one adsorbed Pt atom on a (110)-oriented Ta substrate compressed by 3% along both in-plane directions
functional: r2SCAN+rVV10
shortest interatomic distance to Ta at the top of the lowest hopping barrier: 2.48 Å
hTS of the easiest hop (zero at the clean surface's outermost atom): 1.92 Å
q_Bader at the saddle point of the easiest hop: -1.00 e
unsigned Hirshfeld spin moment of the adatom in the transition state for the easiest hop: 0.00 Bohr magnetons